We ran r2SCAN on In3Al3As5Sb in P3m1 and found that its density is 4.794 g/cm³, its mean nearest-neighbour (NN) spacing is 2.547 Å, its lattice parameter a is 4.212 Å, its c lattice constant is 20.79 Å and its mean distance d_avg of the 4 nearest atoms from the As site is 2.567 Å.